Simulation summary

HZO (HfZrO4) [Pc], silicon incorporated on the hafnium sublattice, ordered phase of the alloy, minimum-energy defect configuration at each q by DFT-r2SCAN (remark: not checked against measurements) → lowest principal elastic dipole moment at charge 0 (positive sign: defect expands the lattice) 4.6 eV, median of the three elastic dipole tensor eigenvalues for the defect with charge 0 (positive when the crystal tends to expand) 10.7 eV, elastic dipole tensor, max. principal value (q = 0, > 0 for expansion) 12.1 eV
monoclinic zirconia, nitrogen incorporated on the oxygen sublattice, most stable geometry for each charge state by DFT-HSE06 (remark: the supercell may bias an open shell's anisotropy; not checked against measurements) → min eig(Pij), elastic dipole tensor, q = +2, EF − E_VBM = 0 (positive for expansion) 0.8 eV, middle of the three eigenvalues of the elastic dipole P, charge state q = +2, Fermi level pinned at the VBM, P > 0 for expansion 4.4 eV, P_max(q = +2, EF = E_VBM), largest eigenvalue of the elastic dipole tensor (positive = expansion) 10.1 eV